Calculated properties

With HSE, we obtain for BaMgAg2V2O8 in P-3 (+2.25% uniaxial strain along [1-100]) a softest optical mode frequency at q = 0 (negative if unstable) of 39.74 cm⁻¹.

With r²SCAN, we obtain for HgZn$_{4}$Te$_{5}$ in R3m (-1.5% [1$\bar{1}$00] uniaxial strain) a softest optical mode frequency at q = 0 (negative if unstable) of 20.48 cm⁻¹.